Q: What does r2SCAN+rVV10 give for a cluster of 2 Ta atoms on the bare NiAl(110) surface (lowest flat-lying form)?
A: The shortest Ta-Ta distance in the cluster is 2.52 Å, the d_min(Ni_surf) is 2.44 Å, the cluster net charge from Bader analysis is 0.28 e, the sum of the Hirshfeld spin moments of the cluster atoms is 0.2 μB and the binding energy of the cluster to the surface, relative to the free cluster in the same frozen geometry (positive if bound) is 8.06 eV.